We ran LDA on trigonal VReSTe₃ (P3m1, No. 156) (at 2 gigapascals) and found that its electronic DOS in a window of about ±0.2 eV centered on the Fermi energy is 0.948 states/eV per atom. When MgCdZnO3 (Cm) (+0.5% biaxial strain in the (001) plane) is calculated with r²SCAN, the atomic volume is 13.3 Å³/atom. When monoclinic NbWTi₂O₈ (Cm, No. 8) ((001) biaxial strain, ε = +1%) is calculated with r²SCAN+SOC, the theoretical electronic band gap is 0.00 eV. We ran GGA-PBEsol on trigonal CdZn₂Se₃ (P3m1, No. 156) (P3m1 ordered phase, 17% dissimilar pairs) and found that its theoretical minimum direct band gap is 0.796 eV. We ran GGA-PBE on an atomically thin sheet of Ga₂SeS (uniaxially strained by +1% along a shortest lattice vector) and found that its nearest-neighbor distance averaged over all atoms is 2.436 Å, its distance between the outermost atomic planes is 4.737 Å, its minimum distance from Se to its nearest neighbors is 2.476 Å, its longest Se–neighbour distance in the first coordination sphere is 2.482 Å and its in-plane transverse strain is -0.241 %. In the lab, unstrained InAs (F-43m) shows a density of 5.66 g/cm³ (300 K). We ran GGA-PBE on zinc-blende indium arsenide (F-43m, No. 216) ((110) biaxial strain, ε = +3%) and found that its density is 5.141 g/cm^3, its nearest-neighbor distance averaged over all atoms is 2.694 Å, its minimum distance from In to its nearest neighbors is 2.694 Å, its longest In–neighbour distance in the first coordination sphere is 2.730 Å and its perpendicular strain ε⊥ along the (110) normal is -1.784 %. We ran PBE+D3(BJ) on HfPtS4 (P2/m) (-1% biaxial strain in the (100) plane) and found that its lattice constant a is 5.672 Å, its lattice constant b is 3.560 Å, its c is 5.824 Å, its density is 7.091 g/cm^3, its nearest-neighbor distance averaged over all atoms is 2.442 Å and its minimum distance from S to its nearest neighbors is 2.414 Å. We ran GGA-PBE on orthorhombic NbWO₄ (Cmmm, No. 65) and found that its atomic volume is 11.6 Å³/atom.